Simulation summary

Task: estimate the r²SCAN result for the neutral hafnium vacancy (VHf) in Hf1 O8 Ti1 Zr2 (I-4) (48-atom host supercell, chemical potentials taken from the elemental phases).
Answer: defect formation energy 17.23 eV